First-principles data

In the lab, BaGeF6 (R-3m) shows a density of 4.56 g/cm³. Calculations on BaGeF6 [R-3] with r2SCAN+rVV10 yield a density of 5.08 g cm⁻³, an E_hull (compound itself excluded from the hull) of -129 meV/atom and a cohesion energy of 4.88 eV/atom.